Simulation summary

r²SCAN predicts that a neutral Zr-on-Mo antisite in C15 ZrMo2 (Fd-3m, No. 227) (simulation box of 24 atoms) has an average nearest-neighbor outward relaxation at the defect site of 0.053 Å and a maximum host-atom displacement of 0.057 Å.

r²SCAN+D3(BJ) gives a neutral Ti monovacancy in TiAl2Cl8 (C2/c, No. 15) (simulation box of 44 atoms) an average nearest-neighbor outward relaxation at the defect site of 0.091 Å and a maximum host-atom displacement of 0.355 Å.

r²SCAN predicts that a neutral Mg monovacancy in MgPt6Sn (P4/mmm, No. 123) (simulation box of 32 atoms) has an average nearest-neighbor outward relaxation at the defect site of -0.045 Å and a maximum host-atom displacement of 0.055 Å.

HSE gives a neutral P monovacancy (site 2 of 2) in ordered AlP0.6As0.4 (C2, No. 5) (simulation box of 30 atoms) an average nearest-neighbor outward relaxation at the defect site of -0.200 Å and a maximum host-atom displacement of 0.300 Å.

r²SCAN+D3(BJ) gives a neutral S monovacancy (site 2 of 4) in Ta2WVS8 (Imm2, No. 44) (simulation box of 24 atoms) an average nearest-neighbor outward relaxation at the defect site of 0.115 Å and a maximum host-atom displacement of 0.445 Å.

r²SCAN predicts that a neutral Al-on-P antisite in InAlPAs (P-4m2, No. 115) (simulation box of 32 atoms) has an average nearest-neighbor outward relaxation at the defect site of 0.128 Å and a maximum host-atom displacement of 0.206 Å.

r²SCAN gives a neutral Ra-on-Ca antisite in Ra2CaPtO6 (Fm-3m) (40-atom cell) an average nearest-neighbor outward relaxation at the defect site of 0.095 Å and a maximum host-atom displacement of 0.095 Å.

r²SCAN gives a neutral S monovacancy (4-fold site) in NaCdSbS3 (C2/c, No. 15) (simulation box of 24 atoms) (remark: doubtful: the result may have an error that comes from the set-up or the analysis) an average nearest-neighbor outward relaxation at the defect site of -0.451 Å.

r²SCAN predicts that a neutral vanadium monovacancy in Nb2VN3 (R32, No. 155) (simulation box of 24 atoms) has an average nearest-neighbor outward relaxation at the defect site of 0.131 Å and a maximum host-atom displacement of 0.132 Å.

r²SCAN predicts that a neutral Ru monovacancy in RuNi6Zn (P4/mmm, No. 123) (simulation box of 32 atoms) has an average nearest-neighbor outward relaxation at the defect site of -0.036 Å and a maximum host-atom displacement of 0.054 Å.

GGA-PBEsol predicts that a neutral Co vacancy in MoIr2Co (Amm2) (32-atom cell) has an average nearest-neighbor outward relaxation at the defect site of -0.008 Å and a maximum host-atom displacement of 0.058 Å.

HSE predicts that a neutral Se monovacancy in Cd4SSe2Te (Amm2, No. 38) (simulation box of 32 atoms) has an average nearest-neighbor outward relaxation at the defect site of -0.209 Å and a maximum host-atom displacement of 0.812 Å.

r²SCAN gives a neutral Al monovacancy (2-fold site) in SrNi2Al9 (P6/mmm, No. 191) (simulation box of 24 atoms) an average nearest-neighbor outward relaxation at the defect site of 0.003 Å and a maximum host-atom displacement of 0.068 Å.

r²SCAN gives a neutral O vacancy (next to 3 Sn and 1 Zn) in SnZnO2 (Pm) (32-atom cell) an average nearest-neighbor outward relaxation at the defect site of 0.090 Å and a maximum host-atom displacement of 0.387 Å.

r²SCAN+D3(BJ) predicts that a neutral Se monovacancy (site 2 of 3) in Hf4SnS7Se3 (P3m1, No. 156) (simulation box of 45 atoms) has an average nearest-neighbor outward relaxation at the defect site of 0.350 Å and a maximum host-atom displacement of 0.367 Å.

r²SCAN predicts that a neutral Cl monovacancy in KCu2BiCl6 (P-1, No. 2) (simulation box of 30 atoms) has an average nearest-neighbor outward relaxation at the defect site of 1.479 Å and a maximum host-atom displacement of 1.845 Å.